TiSi2 (Fddd), W migration by the vacancy mechanism, on Ti's site, paired with a vacancy of Ti, axes a < b < c by optB86b-vdW on r2SCAN geometries (remark: not checked against measurements) → vacancy–solute binding energy, positive for attraction 0.10 eV
TiN (Fm3̄m, no. 225), Ni diffusing by the vacancy mechanism, occupying the N lattice site, associated with a missing N atom by RPBE on r2SCAN geometries (remark: not checked against measurements) → vacancy–solute binding energy, positive for attraction 0.03 eV
RuAl (Pm3̄m, no. 221), Ge diffusing by the vacancy mechanism, occupying the Al lattice site, associated with a missing Al atom by RPBE on r2SCAN geometries (remark: not checked against measurements; a structure wasn't relaxed in its final electronic state; the vacancy wasn't relaxed in its final electronic state) → vacancy–solute binding energy, positive for attraction 0.10 eV
CoSi₂ (Fm3̄m, no. 225), Na diffusing by the vacancy mechanism, occupying the Si lattice site, associated with a missing Si atom by optB86b-vdW on r2SCAN geometries (remark: not checked against measurements; the host rearranges differently round the pair and the lone vacancy) → vacancy–solute binding energy, positive for attraction 1.80 eV
TaC (Fm3̄m, no. 225), Li diffusing by the vacancy mechanism, occupying the Ta lattice site, associated with a missing Ta atom by PBEsol on r2SCAN geometries (remark: not checked against measurements; the lowest pair isn't fully relaxed; may not be converged with the cell's size) → vacancy–solute binding energy, positive for attraction -0.20 eV
CuAl₂ (I4/mcm, no. 140), Li diffusing by the vacancy mechanism, occupying the Al lattice site, associated with a missing Al atom by r2SCAN (remark: not checked against measurements) → vacancy–solute binding energy, positive for attraction 0.50 eV
ZrN (Fm3̄m, no. 225), Na diffusing by the vacancy mechanism, occupying the Zr lattice site, associated with a missing Zr atom by RPBE on r2SCAN geometries (remark: not checked against measurements) → vacancy–solute binding energy, positive for attraction 0.01 eV
Ta₂N (P3̄1m, no. 162), Ni diffusing by the vacancy mechanism, occupying the Ta lattice site, associated with a missing Ta atom by PBEsol on r2SCAN geometries (remark: not checked against measurements) → vacancy–solute binding energy, positive for attraction 0.34 eV